First-principles data

Q: What does r²SCAN+rVV10 give for Ba6PdS5 in C2/m, No. 12 (at 300 K)?
A: The median phonon mean free path for heat conduction is 76 nm, the median group speed of heat-conducting phonon modes is 1.9 km/s and the median heat-carrier lifetime is 37 ps.

Q: What does r²SCAN give for BaSc2S4 in Cmcm, No. 63 (at 300 K)?
A: The median phonon mean free path for heat conduction is 18 nm, the median group speed of heat-conducting phonon modes is 2.6 km/s and the median heat-carrier lifetime is 7.1 ps.